Q: What does PBEsol give for Mg2HfGeO6 (space group R3, #146) (R3 ordering, 23% unlike pairs)?
A: The energy relative to the R3 order with 46% unlike pairs is 61.94 meV/atom.

Q: What does r2SCAN+rVV10 give for SnSi3O6 (space group R3, #146) (R3 ordering, 54% unlike pairs)?
A: The energy relative to the R3 order with 46% unlike pairs is -501.4 meV/atom.